First-principles data

optB88-vdW on rev-vdW-DF2 geometries gives an ordered monolayer of the thiol C11H25NS (R-SH → RS* + ½ H2, R = 11-aminoundecyl) on bare RuAl(110) (5.32 molecules per nm², 2 per cell) (remark: not checked against measurements; r2SCAN+rVV10's magnetism here may be an artefact; noisy by about 0.05 eV) a work function of the surface without the monolayer of 4.91 eV.
r2SCAN+rVV10 on rev-vdW-DF2 geometries predicts that an ordered monolayer of the phosphonic acid C4H11O3P (R-PO(OH)2 → RPO3H* + ½ H2, R = butyl) on bare (111)-oriented platinum surface (coverage 5 molecules nm⁻², 1 per surface cell) (remark: not checked against measurements) has a work function of the surface without the monolayer of 5.84 eV.
optB88-vdW on rev-vdW-DF2 geometries gives an ordered monolayer of the alkyne C6H10 (R-C≡CH → RCC* + ½ H2, R = butyl) on bare (111)-oriented gold surface (coverage 5.49 molecules nm⁻², 2 per surface cell) (remark: not checked against measurements; noisy by about 0.05 eV; without the herringbone reconstruction) a work function of the surface without the monolayer of 5.49 eV.
rev-vdW-DF2 gives an ordered monolayer of the sulfonic acid C6H6O3S (R-SO3H → RSO3* + H*, R = phenyl, H* on a surface anion) on pristine RuO$_{2}$(110) (coverage 3.4 molecules nm⁻², 2 per surface cell) (remark: not checked against measurements; r2SCAN+rVV10's magnetism here may be an artefact) a work function of the surface without the monolayer of 5.68 eV.
rev-vdW-DF2 gives an ordered monolayer of the thiol C12H23F3S (R-SH → RS* + ½ H2, R = 12,12,12-trifluorododecyl) on bare (111)-oriented silver surface (coverage 3.97 molecules nm⁻², 2 per surface cell) (remark: not checked against measurements) a work function of the surface without the monolayer of 4.80 eV.
rev-vdW-DF2 predicts that an ordered monolayer of the alcohol C10H5F17O (R-OH → RO* + ½ H2, R = 1H,1H,2H,2H-perfluorodecyl) on bare Ir(111) (2.62 molecules per nm², 1 per cell) (remark: not checked against measurements) has a work function of the surface without the monolayer of 5.79 eV.
BEEF-vdW on rev-vdW-DF2 geometries gives an ordered monolayer of the amine C4H11N (R-NH2 → RNH2*, R = butyl) on bare (110)-oriented copper surface (coverage 5.58 molecules nm⁻², 1 per surface cell) (remark: not checked against measurements) a work function of the surface without the monolayer of 4.65 eV.
rev-vdW-DF2 predicts that an ordered monolayer of the carboxylic acid C12H24O2 (R-COOH → RCOO* + ½ H2, R = undecyl) on bare Al(111) (4.84 molecules per nm², 1 per cell) (remark: not checked against measurements) has a work function of the surface without the monolayer of 4.32 eV.
optB88-vdW on rev-vdW-DF2 geometries gives an ordered monolayer of the phosphonic acid C18H39O3P (R-PO(OH)2 → RPO3H* + ½ H2, R = octadecyl) on bare (0001)-oriented titanium surface (coverage 3.85 molecules nm⁻², 2 per surface cell) (remark: not checked against measurements; r2SCAN+rVV10's magnetism here may be an artefact; noisy by about 0.05 eV) a work function of the surface without the monolayer of 4.58 eV.
optB88-vdW on rev-vdW-DF2 geometries predicts that an ordered monolayer of the alkyne C12H5F17 (R-C≡CH → RCC* + ½ H2, R = 1H,1H,2H,2H-perfluorodecyl) on bare (111)-oriented nickel surface (coverage 2.75 molecules nm⁻², 1 per surface cell) (remark: not checked against measurements; noisy by about 0.05 eV) has a work function of the surface without the monolayer of 5.38 eV.
optB88-vdW on rev-vdW-DF2 geometries predicts that an ordered monolayer of the phosphonic acid C7H9O3P (R-PO(OH)2 → RPO3H* + ½ H2, R = benzyl) on bare (110)-oriented tungsten surface (coverage 3.54 molecules nm⁻², 1 per surface cell) (remark: not checked against measurements; noisy by about 0.05 eV) has a work function of the surface without the monolayer of 5.06 eV.
optB88-vdW on rev-vdW-DF2 geometries predicts that an ordered monolayer of the phosphonic acid C11H25O4P (R-PO(OH)2 → RPO3H* + ½ H2, R = 11-hydroxyundecyl) on bare Ta(110) (3.72 molecules per nm², 2 per cell) (remark: not checked against measurements; noisy by about 0.05 eV) has a work function of the surface without the monolayer of 4.98 eV.
optB88-vdW on rev-vdW-DF2 geometries gives an ordered monolayer of the thiol C12H26S (R-SH → RS* + ½ H2, R = dodecyl) on pristine TiC(100) (coverage 4.29 molecules nm⁻², 2 per surface cell) (remark: not checked against measurements; noisy by about 0.05 eV) a work function of the surface without the monolayer of 4.70 eV.
rev-vdW-DF2 predicts that an ordered monolayer of C6H6O (R-OH → RO* + ½ H2, R = phenyl) on bare Ru(0001) (3.97 molecules per nm², 2 per cell) (remark: not checked against measurements) has a work function of the surface without the monolayer of 5.36 eV.
optB88-vdW on rev-vdW-DF2 geometries predicts that an ordered monolayer of the carboxylic acid C13H26O2 (R-COOH → RCOO* + ½ H2, R = dodecyl) on bare CoSi2(111), ending in a Si-Co-Si trilayer (coverage 3.28 molecules nm⁻², 2 per surface cell) (remark: not checked against measurements; noisy by about 0.05 eV) has a work function of the surface without the monolayer of 5.32 eV.
optB88-vdW on rev-vdW-DF2 geometries predicts that an ordered monolayer of the phosphonic acid C2H7O3P (R-PO(OH)2 → RPO3H* + ½ H2, R = ethyl) on bare (111)-oriented rhodium surface (coverage 3.22 molecules nm⁻², 1 per surface cell) (remark: not checked against measurements; noisy by about 0.05 eV) has a work function of the surface without the monolayer of 5.47 eV.